Crystal, System, Theory, Remark, Result
clean InP(110), "reaction SbH3(g) → SbH2* + H* (dissociative adsorption; SbH2 goes to the In atom and H to the P atom) at two bonded surface atoms (bare In and bare P), 1.47 nm² cell", r²SCAN+rVV10, not checked against measurements, initial-state adsorption energy ΔE_ads (negative if energetically favourable) -0.66 eV; reaction energy ΔE_r with respect to the isolated reactants -1.20 eV
"fluorinated α-Al2O3(0001), θ(F) = 15.3 nm⁻²", "ligand transfer F* + SiCl4 → Cl* + SiFCl3, which hands Cl to a top Al atom (originally bonded to 3 O and 3 F; already with 2 Cl in place of as many F), 1.37 nm^2 surface supercell", HSE06-D3(BJ)//r²SCAN+rVV10, not checked against measurements, initial-state adsorption energy E_ads (negative values indicate binding) -0.48 eV
(2×1) dimer reconstruction of silicon (100) bearing one chemisorbed hydrogen atom on each dimer atom, "reaction Si-H* + Ta(OEt)5 → Si-Ta(OEt)4* + EtOH (ligand exchange on a hydrogen-ended surface), slab area 1.18 nm² per cell", HSE06-D3(BJ)//r²SCAN+rVV10 with a ωB97M-V cluster correction, not checked against measurements, initial-state adsorption energy ΔE_ads (negative if energetically favourable) -0.95 eV; net energy change from isolated reactants to isolated products 0.25 eV; pre-desorption reaction energy E_rxn (vs. separated reactants) -0.31 eV; gaseous product desorption energy 0.56 eV
F-terminated Ge(111) with one F per top-layer Ge atom, "etch step (*Ge)GeF3 + HCl(g) → *GeH + GeClF3(g) (HCl breaking the last Ge-Ge back bond; once the site has reacted with 2 F2), 1.25 nm^2 surface supercell", RPBE//r²SCAN+rVV10, not checked against measurements; an adsorbed atom starts beneath the surface, "initial-state adsorption energy E_ads (negative values indicate binding) 0.31 eV; E_rxn at the best site found, isolated reactants to isolated products -0.93 eV"
clean AlN(11-20), "reaction SiH2Cl2(g) → SiH2Cl* + Cl* (dissociative adsorption; SiH2Cl goes to the N atom and Cl to the Al atom) at two bonded surface atoms (bare Al and bare N), 1.07 nm² cell", HSE06-D3(BJ)//r²SCAN+rVV10, not checked against measurements, initial-state adsorption energy ΔE_ads (negative if energetically favourable) -2.85 eV; reaction energy ΔE_r with respect to the isolated reactants -3.25 eV
α-cristobalite SiO2(101) with 4.9 single silanols per nm², "etch step (*O)ZrF3 + H2O(g) → *OH + ZrF3(OH)(g) (H2O breaking the last Zr-O back bond; once the site has reacted with 2 HF; Zr in place of the reacting Si atom; the site also has a dative bond to *OH), 1.63 nm² cell", rev-vdW-DF2//r²SCAN+rVV10, not checked against measurements, binding energy of the reactant to the surface (negative if bound) -0.88 eV; net energy change from isolated reactants to isolated products 1.19 eV; ΔE_r for the most favorable site identified (isolated reactants → isolated products) 1.08 eV; energy change on forming the adsorbed products from the separated reactants -0.31 eV; desorption energy of the gas-phase product 1.50 eV
five-coordinate site of ScF3(100), "ligand transfer F* + AlCl(CH3)2 → Cl* + AlF(CH3)2, which hands Cl to a top Sc atom (originally bonded to 5 F; already with 1 Cl in place of as many F), 1.62 nm^2 surface supercell", HSE06-D3(BJ)//r²SCAN+rVV10, not checked against measurements, initial-state adsorption energy E_ads (negative values indicate binding) -2.21 eV
bare (110) surface of In0.5Ga0.5As, "etch step *AsH + HCl(g) → Cl (on 1 In) + *AsH-H (HCl splitting its H-Cl bond; once the site has reacted with 1 HCl), supercell cross-section 1.46 nm²", HSE06-D3(BJ)//r²SCAN+rVV10, not checked against measurements; the alloy is an ordered stand-in, binding energy of the reactant to the surface (negative if bound) -0.79 eV; ΔE_rxn from isolated reactants to product -0.44 eV